DFT results

Q: What does linear response in PBEsol give for rhombohedral Bi₃Te₄ (space group No. 166)?
A: The electron-phonon coupling λ is 0.67.

Task: estimate the Boltzmann equation in r2SCAN result for Zn2AlO2N (space group Cmc21).
Answer: share of the lattice thermal conductivity that is tunnelling between modes at 300 K by the Boltzmann equation in r2SCAN 0.74 %, ratio of the best direction's lattice thermal conductivity to the worst's at 300 K by the Boltzmann equation in r2SCAN 1.13, lattice thermal conductivity in its worst direction at 300 K by the Boltzmann equation in r2SCAN 23.57 W/(m K), mean width of the phonons, as a share of their frequency, at 300 K by the Boltzmann equation in r2SCAN 1.00 % and mean lattice thermal conductivity in r2SCAN at 300 K 25.46 W/(m K)

Task: estimate the DFT-r2SCAN result for a (100)-oriented tetragonal Dy₂CO surface (space group No. 141).
Answer: work function 2.71 eV

Task: estimate the DFT-r2SCAN result for Ba2VO4 (space group I4/mmm).
Answer: magnetic moment 0.00 μB/atom

Task: estimate the DFT-r2SCAN result for Y3VO6 (space group Ibca).
Answer: theoretical band gap 0.85 eV

Task: estimate the HSE06, on the structure from r2SCAN+U, of the electrons alone, at long wavelengths result for orthorhombic Fe₄O₅ (space group No. 63).
Answer: birefringence 0.229 and refractive index 2.653

Q: What does DFT-r2SCAN give for CuInCr4S8 (space group F-43m)?
A: The bulk modulus is 92 GPa.

Q: What does DFT-r2SCAN give for orthorhombic Sc₂SnO (space group No. 62)?
A: The formation energy is -1.94 eV/atom.

Q: What does r2SCAN, with independent particles give for orthorhombic ZrNb₂C₂ (space group No. 71)?
A: The film's extinction coefficient k at 365 nm is 2.06 and the film's refractive index n at 365 nm is 2.79.

Q: What does linear response in r2SCAN give for monoclinic NiPd₂Sn₄ (space group No. 12)?
A: The electron-phonon coupling λ in r2SCAN is 0.33.

Q: What does DFT-PBEsol give for cubic Mg₆SiO₈ (space group No. 225)?
A: The bulk modulus is 149 GPa.

Q: What does r2SCAN+rVV10 give for monoclinic Ba₆SnO₂ (space group No. 12)?
A: The volume is 41.0 Å³/atom.